Calculated properties

popovite (Cu5O2(AsO4)2) by r2SCAN+U+rVV10 -> theoretical density 5.42 g/cm^3, E_hull (compound itself excluded from the hull) 12 meV/atom
CoRu3 (space group P63/mmc) by DFT (r2SCAN) -> theoretical density 11.77 g/cm^3, E_hull (compound itself excluded from the hull) 128 meV/atom, cohesive energy Ec 5.78 eV per atom, density of states at the Fermi energy 0.99 per eV per atom
Mg4PdPt (space group I422) by DFT (r2SCAN) -> theoretical density 5.89 g/cm^3, E_hull (compound itself excluded from the hull) 16 meV/atom, cohesive energy Ec 3.41 eV per atom, density of states at the Fermi energy 0.22 per eV per atom
Ti3Mn2Ag (space group P4/mmm) by DFT (r2SCAN) -> theoretical density 6.92 g/cm^3, E_hull (compound itself excluded from the hull) 21 meV/atom, cohesive energy Ec 3.98 eV per atom, density of states at the Fermi energy 0.55 per eV per atom
Sc2GeSe (space group I41/amd) by DFT (r2SCAN) -> theoretical density 4.83 g/cm^3, E_hull (compound itself excluded from the hull) -5 meV/atom, cohesive energy Ec 5.05 eV per atom, density of states at the Fermi energy 0.14 per eV per atom
Y4InN3 (space group P63/mmc) by DFT (r2SCAN) -> theoretical density 5.95 g/cm^3, E_hull (compound itself excluded from the hull) 31 meV/atom, cohesive energy Ec 5.75 eV per atom, density of states at the Fermi energy 0.23 per eV per atom
WCo7 (space group P-6m2) by DFT (r2SCAN) -> theoretical density 11.17 g/cm^3, E_hull (compound itself excluded from the hull) 161 meV/atom, cohesive energy Ec 4.97 eV per atom, density of states at the Fermi energy 0.96 per eV per atom
TlDySe2 (space group R-3m) by hybrid DFT (HSE06) -> theoretical density 7.48 g/cm^3, E_hull (compound itself excluded from the hull) -41 meV/atom [measured: density 7.44 g/cm³ (α-NaFeO2 type, X-ray)]